ZnMe2 adsorbed on hydroxylated anatase TiO2(001), with 4.7 terminal OH per nm² (intact molecule, surface coverage 0.78 nm^-2) was studied in rev-vdW-DF2//r2SCAN+rVV10 (remark: not checked against measurements; the real surface's reconstruction is left out), where its adsorption energy E_ads (negative = exothermic) equals -0.40 eV.

Hf(OEt)4 adsorbed on bare Ru(0001) (intact molecule, surface coverage 0.63 nm^-2) was studied in rev-vdW-DF2 (remark: the same calculation in r2SCAN+rVV10 missed its lab check; counts from the monomer, though the vapour can be largely dimers), where its adsorption energy E_ads (negative = exothermic) equals -2.78 eV.

SiMe2Cl2 adsorbed on Si(100)-(2×1), with one H on each dimer atom (intact molecule, surface coverage 0.85 nm^-2) was studied in HSE06-D3//r2SCAN+rVV10 (remark: not checked against measurements), where its adsorption energy E_ads (negative = exothermic) equals -0.46 eV.

SiH2Br2/W(110) was studied in r2SCAN+rVV10//rev-vdW-DF2 (remark: the same calculation in rev-vdW-DF2 missed its lab check; some starts fell apart, so it may be short-lived), where its E_ads (negative if bound) equals -3.31 eV and its formation energy relative to HBr(g), SiH4(g) and H2(g) equals -4.91 eV.